Computed values

r2SCAN+rVV10 on rev-vdW-DF2 geometries gives an ordered monolayer of the phosphonic acid C11H26NO3P (R-PO(OH)2 → RPO3H* + ½ H2, R = 11-aminoundecyl) on (111) face of bare rhodium (areal density 3.22 nm⁻², 1-molecule supercell) (remark: not checked against measurements) an average reaction energy per adsorbate (uncoated surface and gas as reference, negative = favourable) of -2.66 eV and a work function of the bare surface of 5.26 eV.